First-principles data

When cubic Ca3Pb (Pm-3m, no. 221) (+1.6% uniaxial strain along [001], other dimensions held) is calculated with GGA-PBEsol, the mean distance to the nearest neighbour is 3.530 Å, the shortest distance from Pb to its first shell of neighbours is 3.530 Å and the longest distance from Pb to its first shell of neighbours is 3.559 Å.